Computed values

formula	system	theory	remark	reaction energy for uptake of the ligand [eV]
α-AlF3 (11-20)	reaction AlI* + F* + SiI4(g) → AlI2* + SiFI3(g) at a top Al atom (originally bonded to 5 F), 1.39 nm² cell	r²SCAN+rVV10	not checked against measurements; a state may be metastable	0.36
HfF4(100) with a single extra HfF4 formula unit	reaction HfI3* + F* + HI(g) → HfI4* + HF(g) at the added Hf atom (originally bonded to 6 F), 1.52 nm² cell	ωB97M-V//r²SCAN+rVV10	not checked against measurements	0.84